[PBEsol] germanium (Ge) (Fd3̄m, No. 227), uniaxial deformation normal to the (100) planes, Poisson effect suppressed: σ_true at 1.2% tensile strain = 1.34 GPa, σ_true at 3% tensile strain = 3.28 GPa, σ_true at 6% tensile strain = 6.21 GPa, σ_true at 9% tensile strain = 8.77 GPa, σ_true at 12% tensile strain = 10.9 GPa, σ_true at 15% tensile strain = 12.6 GPa
[DD-r²SCAN] monoclinic hafnium oxide, Ru in an interstitial position, overall spin moment 0 μB when the defect charge is 0, 1 μB when it is -1, metastable arrangement when it is 0 (remark: a lower electronic state was found; one charge is never the lowest (negative U); such values missed their lab check): Franck–Condon shift d_FC in charge state 0, from the geometry of charge state -1 = 1.63 eV, Huang–Rhys factor on the q = 0 potential energy surface, starting from the q = -1 structure = 45, effective phonon energy ħΩ in charge state 0, along the 0/-1 configuration coordinate = 32 meV, Franck–Condon shift d_FC in charge state -1, from the geometry of charge state 0 = 1.58 eV, Huang–Rhys factor on the q = -1 potential energy surface, starting from the q = 0 structure = 56, effective phonon energy ħΩ in charge state -1, along the 0/-1 configuration coordinate = 25 meV